First-principles data

A Ga-site vacancy next to a Te-on-P substitution (V(Ga)–Te(P)) in zincblende GaP in F-43m (charge +1, spin 3/2, about C3v symmetry, nucleus: Ga with 4 P at 2.35 to 2.36 Å, 2.35 Å from the atom with the most spin, mean of 6 alike) was studied in r²SCAN on HSE06 geometries (remark: the ground state is unsure; the isotropic part lacks core polarization; in a test radical the isotropic part was over 25% off the all-electron value), where its isotropic ⁶⁹Ga hyperfine coupling a equals -18.2 MHz and its axial ⁶⁹Ga hyperfine coupling b (A∥ = a + 2b) equals 0.93 MHz. Within r2SCAN, an O atom (bonded to 2 In and 1 Ga; 3.69 Å from the defect) at interstitial H (charge -1; as a hydroxyl; nearest metals Ga at 2.3 Å, Ga at 2.5 Å, Ga at 2.5 Å, Ga at 2.6 Å and In at 3.0 Å) in indium gallium oxide (amorphous, 1 In per 2 Ga) (remark: not checked against measurements; a learned potential made the glass; metals trap two of the electrons, and in HSE06 such forms are almost never as stable as charge +1; includes a lasting rearrangement of the glass; without the cell's charged background, about 0.2 eV higher per unit of positive charge; with the core hole its sign may differ) is found to have an initial-state O 1s binding-energy shift (relative to its element's mean in the defect-free film) of -0.23 eV and an initial-state O 1s binding-energy shift (relative to the same atom without the defect) of 0.23 eV. A Zn atom (bonded to 5 O; 3.90 Å from the defect) at an O vacancy holding one H (charge +1; as H on metal; the missing O was bonded to 1 In, 1 Ga and 2 Zn; nearest metals Zn at 1.9 Å, Zn at 2.0 Å, Ga at 2.4 Å, In at 2.4 Å and Zn at 2.9 Å) in amorphous InGaZnO_x (In/Ga/Zn molar ratio 1/3/6) was studied in r2SCAN (remark: such values missed their lab check; a learned potential made the glass), where its quadrupole coupling C_Q of ⁶⁷Zn equals 17.0 MHz and its field-gradient asymmetry η equals 0.74. Within r2SCAN, a free-standing 0.83 nm diameter [100] nanowire of AuAl2 in Fm-3m (18 atoms per repeat, as Al12Au6, 300 K, current along the wire) (remark: not checked against measurements) is found to have a ballistic conductance of 3.29 G₀, a ballistic conductance per cross-sectional area of 0.472 ×10¹⁵ S/m², a ratio to the bulk's ballistic conductance per area of 0.643 and a ratio to the bulk's conductivity (at the same constant relaxation time) of 0.344.